Computed values

| compound | space group | system | functional | remark | electron effective mass [electron masses] | measured |
|---|---|---|---|---|---|---|
| monoclinic C3F3BrN2S3 | P21/m, No. 11 | using the C3H3BrN2S3 cell parameters | r2SCAN+D3(BJ)+SOC | - | 2.81 | - |
| RbKSrCr2O8 | R3m | +4.5% biaxial strain in the (0001) plane | HLE16 | doubtful | 5.65 | - |
| monoclinic In3Sc2N5 | C2/m, No. 12 | - | DFT-LDA | - | 0.18 | - |
| tetragonal Li2MnSnSe4 | I-4, No. 82 | under biaxial strain of +3% in the (110) plane, other dimensions fixed | r2SCAN meta-GGA | - | 0.52 | - |
| hexagonal Rn | P63/mmc, No. 194 | - | SOGGA | - | 0.37 | - |
| rhombohedral MgHgSe2 | R3m, No. 160 | - | r2SCAN-L | - | 0.07 | - |
| monoclinic C9H3Cl2NO2S | C2/c, No. 15 | - | r2SCAN+D4 | - | 7.58 | - |
| ST12 germanium | - | under biaxial strain of +1% in the (001) plane | DFT (PBEsol) | doubtful: the gap is so narrow that the bands may be inverted | 0.06 | unstrained Ge (Fd-3m): electron mass 0.082 m_e (light electrons (smaller of two masses)) |
| BaAg2SiO3Se | Cmm2 | +2% biaxial strain in the (100) plane | HSE06 hybrid DFT | - | 0.37 | - |
| SrAs2O6 | P-31m | at 7.5 GPa | DFT (PBEsol) | - | 0.46 | - |
| cubic NaGdRuH6 | F-43m, No. 216 | - | r2SCAN meta-GGA | - | 0.67 | - |
| orthorhombic Li3AgI4 | Amm2, No. 38 | - | PBEsol+U | - | 0.28 | - |
| C6Cl8O4 | P-1 | - | r2SCAN+D3(BJ) | doubtful | 6.16 | - |
| In5GaP5Sb | Pmm2 | - | r2SCAN meta-GGA | - | 0.06 | - |
| trigonal Ag2ClI | P3m1, No. 156 | - | r2SCAN meta-GGA | - | 0.27 | - |
| rhombohedral SrHgS2O8 | R-3, No. 148 | - | r2SCAN+rVV10 | - | 0.88 | - |
| monoclinic C10H9BrClNO2 | P21, No. 4 | external pressure of 2 GPa | rVV10 | - | 3.00 | - |
| Cd4Mg2SeTe5 | Cm | - | mBJ | - | 0.18 | - |
| triclinic Li2AlGaSe2Te2 | P1, No. 1 | - | DFT (PBEsol) | doubtful | 0.18 | - |
| rhombohedral GaIn4AsP4 | R3m, No. 160 | - | r2SCAN meta-GGA | - | 0.07 | - |
| rhombohedral Ga7As4Sb3 | R3, No. 146 | - | r2SCAN meta-GGA | - | 0.03 | - |
| cubic CsPbF3 | Pm-3m | - | DFT (PBEsol) | - | 0.41 | - |
| 2H-tungsten(IV) selenide | P63/mmc, No. 194 | +3.38% shear, axes [11-20] and [1-100] | r2SCAN+rVV10 | doubtful | 0.51 | - |
| Li2Bi2O2SSe | P4mm | - | DFT-LDA | - | 0.24 | - |
| Sr2BiSbO6 | R-3 | at 8 GPa | DFT (PBEsol) | - | 0.51 | - |
| Ga4As3F3 | Cm | - | DFT (PBEsol) | - | 0.07 | - |
| tetragonal Ca2AgCuS2F2 | P-4m2, No. 115 | - | DFT (PBEsol) | - | 0.33 | - |
| monoclinic Ag2SbGaTe4 | C2, No. 5 | - | HLE16 | doubtful | 0.70 | - |
| NaLiSc2S4 | P3m1 | - | r2SCAN meta-GGA | - | 0.87 | - |
| monoclinic MgIn2Se2Te2 | C2, No. 5 | under biaxial strain of -3.6% in the (001) plane, other dimensions fixed | r2SCAN meta-GGA | - | 0.19 | - |
| tetragonal ScZrTaO6 | P42nm, No. 102 | +1.5% shear, axes [001] and [110] | DFT (PBEsol) | doubtful | 1.39 | - |
| orthorhombic Cd3ZnS2Te2 | Pmm2, No. 25 | - | r2SCAN meta-GGA | - | 0.11 | - |